B2GP-PLYP-D3(BJ)//ωB97X-D3(BJ) run on the gas-phase dissociative ionization e⁻ + Fe(chd)(CO)2 → Fe(chd)(CO)⁺ + CO + 2 e⁻, chd: 1,3-cyclohexadiene (remark: not checked against measurements; a ground state's spin is unsure) finished: thermochemical threshold at 0 K = 8.32 eV